Computed values

formula; space group; method; result
Mo2Cr3B4; P2_1/c, #14; DFT (r2SCAN); "largest sphere-integrated spin magnetisation 0.81 μB; energy of the lowest competing magnetic order relative to the lowest altermagnetic order -1.8 meV per magnetic atom"
Mg2Pd3Ga2; C2/m, #12; DFT (r2SCAN); "unscreened Drude ħω_p 5.92 eV; smallest eigenvalue of the unscreened plasma frequency tensor 5.73 eV; ħω of the lowest plasmon 13.32 eV; quasi-static Q_LSPR (−ε_1/ε_2) at 633 nm 1.0; solar absorptance of an opaque sample 31 %; daylight transmittance of a 10 nm film 36 %"
PtSbAs; P2_1/c, #14; DFT (r2SCAN); theoretical E_g 0.0 eV
RhIr4Al5; P4/mmm, #123; DFT (r2SCAN); "volume-specific absorption cross-section σ_abs/V of a small sphere in H₂O (400–700 nm) 16 μm²/μm³; volume-specific absorption cross-section σ_abs/V of a small sphere in H₂O (700–1350 nm) 6.5 μm²/μm³"